Simulation summary

HSE06 on r2SCAN geometries predicts that an O atom (bonded to 1 In, 1 Ga and 1 Zn at 1.85 to 2.08 Å) in reduced-density amorphous InGaZnO₄ (ρ = 5.24 g cm⁻³) (quenched structure 6, no defects) (remark: such values missed their lab check; a learned potential made the glass) has a ¹⁷O C_Q of 5.26 MHz.